DFT results

According to PBEsol, Cd2AlPO2 (space group Cmc21) (remark: doubtful) has a static permittivity of 13.1.

According to r2SCANh, GaN (space group P42/mnm) (remark: doubtful: it includes the strain energy of another functional's geometry) has an energy relative to the wurtzite structure of 56.93 meV/atom.

According to HSE06, Lu2MoO6 (space group I-42m) has a volume of 13.6 Å³ per atom.

According to HISS+SOC, BaCaMo4O8 (space group Amm2) has a computed band gap of 0.00 eV.

At the optB88-vdW level, cubic perovskite CsGeBr3 (remark: doubtful: it includes the strain energy of another functional's geometry) shows an energy of formation of -1.44 eV per atom.

According to HISS, Sb2Al3P5 (space group I-4m2) (at 3 GPa) has a density of states within about 0.2 eV of the Fermi level of 0.102 states/eV per atom.

According to r2SCAN, ordered Ag2CdSiSe3.5S0.5 (space group Pm) has a hole mass (harmonic mean over directions) of 0.553 m_e, a highest zone-centre vibration of the computed cell of 478.0 cm⁻¹ and an energy of mixing from Ag2CdSiS4 and Ag2CdSiSe4 in the Pmn21 structure of -0.738 meV/atom.

At the LAK level, LiSnAs (space group R-3m) (-3% biaxial strain in the (10-10) plane) shows a computed band gap of 0.00 eV.